{"compound": "distrontium iridium tetroxide", "space_group": "I4/mmm", "method": "PBE", "heat of formation [eV per atom]": -1.94}